First-principles data

CaBi2Ta2O9 (calcium bismuth tantalate) (space group C2/m, monoclinic)
functional: the Bethe-Salpeter equation for an X-ray absorption spectrum (on r2SCAN's bands)
remark: at one of O's 4 sites
cross-section at the first peak of the O K edge by the Bethe-Salpeter equation: 1.85 Mb

Pt3HfS8 (space group P-3m1)
functional: HSE06
calculated band gap: 1.57 eV

CsCuNdTe3 (space group R3m, rhombohedral)
functional: optB86b-vdW
density: 5.72 g/cm³
energy above competing phases: 132 meV/atom
states at Fermi level: 0.56 per eV per atom

Na2PdSn (space group F-43m)
functional: r2SCAN, for the best-conducting or the mean polarisation
remark: above a zero of ε1 at 2.44 eV that is too damped to count
energy of the lowest plasmon for the best-conducting or the mean polarisation: 11.31 eV

GeNi3Si5 (space group P3m1, trigonal)
functional: r2SCAN
formation energy: -0.29 eV/atom

BiRh3Sn2 (space group P-62m, hexagonal)
functional: phonons alone in PBEsol, at 300 K, with spin-orbit coupling
phonon-limited resistivity at 300 K, with spin-orbit coupling: 18.61 μΩ cm
mean free path of electrons at 300 K, with spin-orbit coupling: 11.7 nm

CrF2 (chromous fluoride) (space group P2_1/c, monoclinic), temperature: 300
functional: HSE06
share of the heat-carrying phonons' scattering that is by four-phonon collisions at 300 K by the Boltzmann equation in HSE06: 16.1 %
free path beyond which half of the heat is carried at 300 K by the Boltzmann equation in HSE06: 8.3 nm

Ba16Mn8O25 (space group P2, monoclinic)
functional: r2SCAN+U
calculated band gap: 1.95 eV

B2CsNbO6 (space group Pmn2_1, orthorhombic)
functional: r2SCAN
shear modulus: 27 GPa
Young's modulus: 71 GPa

F2N3Ti3 (space group I4/mmm, tetragonal), double counting: following, bands: r2scan, kelvin: 600, wavelength: 633
functional: r2SCAN+DMFT at 600 K with no U on the anions
paramagnet's gap in DMFT's optics: 0.0 eV
reflectance at 633 nm by DMFT: 18 %
absorption coefficient at 633 nm by DMFT: 13.5 per μm
weight of the conductivity under 0.5 eV by DMFT, as a share of the bands': 92 %
solar absorptance of a metal's flat surface by DMFT: 70 %
daylight transmittance of a 10 nm film by DMFT: 69 %

Ag6AuLi (space group Fm-3m, cubic)
functional: r2SCAN
volume: 17.0 Å³/atom

BrCu2I2Rb (space group Imm2, orthorhombic)
functional: r2SCAN+rVV10
volume: 31.3 Å³/atom